When an unsupported (211) nanosheet comprising 5 cationic layers of antipolar Pbca-Hf0.5Zr0.5O2 (alternating Hf/Zr planes, NH replacing O at a coverage of 4 per 90 Å² per side, indexed to a 10.0 × 5.2 × 5.1 Å cell) is calculated with r2SCAN+rVV10 (remark: not checked against measurements; sensitive to the arrangement of H), the effective coordination number in cation layer 1 (counted from the face with the higher vacuum level) is 5.8, the effective coordination number in cation layer 2 (counted from the face with the higher vacuum level) is 6.9, the effective coordination number in cation layer 3 (counted from the face with the higher vacuum level) is 6.8, the effective coordination number in cation layer 4 (counted from the face with the higher vacuum level) is 6.9 and the effective coordination number in cation layer 5 (counted from the face with the higher vacuum level) is 5.7.
We ran r2SCAN+rVV10 on a free-standing (100) film of 6 cation layers cut from non-polar orthorhombic (Pbcn) ZrO2 (indexed on a 5.0 × 5.6 × 5.2 Å cell, with 1 × (O replaced by 2 F) on each face per 29 Å² cell) (remark: not checked against measurements; the Pbcn crystal isn't quite a minimum) and found that its effective coordination number in cation layer 1 (counted from the surface, mean of both faces) is 5.3, its effective coordination number in cation layer 2 (counted from the surface, mean of both faces) is 5.9 and its effective coordination number in cation layer 3 (counted from the surface, mean of both faces) is 5.8.